Crystal	Symmetry	Method	Bulk modulus B$_{0}$ [GPa]
Ta3Nb4N7	I4/mmm	PBEsol	341
monoclinic hafnium zirconium vanadium nitride Hf$_{2}$Zr$_{2}$VN$_{5}$	#12	PBEsol	265
alpha-iron(II) molybdate	-	SevenNet-0 (machine-learned potential)	102
tetragonal barium manganese nickel phosphide BaMnNiP$_{2}$	#119	r²SCAN	95
tetragonal intermetallic RhAg$_{2}$Zn$_{3}$	#123	PET-OMAD-S (machine-learned potential)	121
tetragonal Cs$_{2}$GeBrCl$_{4}$I	#107	PBEsol	12
tetragonal intermetallic Ir$_{5}$Rh$_{4}$	#139	PET-MAD-S 1.6 (machine-learned potential)	275
cubic intermetallic Ti$_{4}$Co$_{16}$Cu$_{3}$Ni	#215	EAM (force field)	153
monoclinic TaWS$_{2}$Se$_{2}$	#8	rVV10	54
Cd4HgO5	C2/m	MACE-MPA-0 (machine-learned potential)	121
VMo2C2	R-3m	PET-OMat-S (machine-learned potential)	262
triclinic CsRbLi$_{2}$SiO$_{4}$	#2	SevenNet-0+D3(BJ) (machine-learned potential)	49